Computed values

* aqueous cleavage of the Si-O bond of SiF3-OB(OH)3⁻ (a cluster model of borosilicate glass) by water, model with 3 extra explicit waters, reacting associatively in pure water: LC-ωPBE-D3(BJ)/SMD//B3LYP-D4 (remark: this method missed its lab check) relative free energy of the product complex (PC) at 25 °C, with the sum of the isolated reactants set to zero 0.6 kJ/mol
* aqueous cleavage of the Sb-O bond of Sb(OH)2-OSb(OH)2 (a cluster model of the native oxide of a III-V compound of Sb) by water, model with 3 extra explicit waters, reacting associatively in pure water: ωB97M-V/C-PCM//B3LYP-D4 (remark: this method missed its lab check) relative free energy of the product complex (PC) at 25 °C, with the sum of the isolated reactants set to zero 20.1 kJ/mol
* the aqueous cleavage of the Si-N bond of Si(NH2)2(OH)-NHSiH3 (a cluster model of silicon nitride) by water (helped by acetic acid), 3 further explicit waters, etchant at 1 mol/L, associative path: LC-ωPBE-D3(BJ)/SMD//B3LYP-D4 (remark: this method missed its lab check) relative free energy of the product complex (PC) at 25 °C, with the sum of the isolated reactants set to zero -82.9 kJ/mol
* reaction of Si(OH)F₂–OSiH₃ (model compound for SiO₂) with H₃PO₄ and the H₃O⁺ ion that cleaves the Si–O linkage in water, 3 extra explicit H2O, [preassociated etchant] = 1 M, associative mechanism: PBE0-D3(BJ)/SMD//B3LYP-D4 (remark: this method missed its lab check) relative free energy of the product complex (PC) at 25 °C, with the sum of the isolated reactants set to zero 30.5 kJ/mol
* aqueous cleavage of the Si-O bond of Si(OH)2-O in the ring Si(OH)2O(Si(OH)2O)2 (a cluster model of strained SiO2) by acid hydrolysis with H3O⁺, 3 additional explicit H₂O, etchant at 1 mol L⁻¹, associative reaction path: LC-ωPBE-D3(BJ)/SMD//B3LYP-D4 (remark: this method missed its lab check; probably too high, as the hydronium must stay beside the bond) relative free energy of the product complex (PC) at 25 °C, with the sum of the isolated reactants set to zero 40.8 kJ/mol
* aqueous cleavage of the Zn-O bond of Zn(OH)(H2O)2-OZn(OH)(H2O)2 (a cluster model of an oxide of In, Ga, Zn or Sn, such as IGZO or ITO) by two HF, 1 M pre-complexed etchant, +3 explicit H2O, new metal-ligand bond forms first: LC-ωPBE-D3(BJ)/SMD//B3LYP-D4 (remark: this method missed its lab check; includes the metal's uptake of water; the metal may hold too few waters; forms with a further bridge, which can be much lower, were left out) relative free energy of the product complex (PC) at 25 °C, with the sum of the isolated reactants set to zero -55.8 kJ/mol
* the aqueous cleavage of the Si-N bond of Si(NH2)2-NH in the ring Si(NH2)2NH(SiH2NH)2 (a cluster model of silicon nitride) by HF2⁻, 3 further explicit waters, etchant at 1 mol/L, associative path: ωB97M-V/C-PCM//B3LYP-D4 (remark: this method missed its lab check) relative free energy of the product complex (PC) at 25 °C, with the sum of the isolated reactants set to zero -53.0 kJ/mol
* the aqueous cleavage of the B-O bond of B(OH)2-OSi(OH)3 (a cluster model of borosilicate glass) by HF2⁻ with NH4⁺, 3 further explicit waters, etchant at 1 mol/L, its parts already together, associative path: ωB97M-V/C-PCM//B3LYP-D4 (remark: this method missed its lab check) relative free energy of the product complex (PC) at 25 °C, with the sum of the isolated reactants set to zero -15.6 kJ/mol